| Crystal | Case | Theory | Remark | Result |
|---|---|---|---|---|
| amorphous In-Ga-Zn-O (In:Ga:Zn = 3:1:1) | In atom (bonded to 6 O; 2.80 Å from the defect) at an O vacancy with one H 2.8 Å away (charge -1; as H on metal; the missing O was bonded to 3 In and 1 Ga; the metals nearest to the vacant site are Ga at 1.4 Å, In at 2.0 Å, In at 2.5 Å, In at 3.6 Å and Ga at 3.9 Å) | HSE06 on r²SCAN geometries | such values missed their lab check, which had only other elements; a learned potential made the glass; metals trap two of the electrons, and in HSE06 such forms are almost never as stable as charge +1 | ¹¹⁵In C_Q 164 MHz |
| amorphous In-Ga-O with In:Ga = 3:1 | In atom (neighbours O at 2.05, 2.06, 2.11 and 2.23 Å; H at 2.10 Å; nearest metal In at 3.30 Å; 2.1 Å from the defect) at an O vacancy holding two H (charge +2; as one H on metal and a hydroxyl; the missing O was bonded to 4 In; nearest metals In at 2.2 Å, In at 2.2 Å, In at 2.2 Å, In at 2.7 Å and In at 3.8 Å) | r²SCAN | such values missed their lab check, which had only other elements; a learned potential made the glass | ¹¹⁵In C_Q 165 MHz; η (EFG) 0.72 |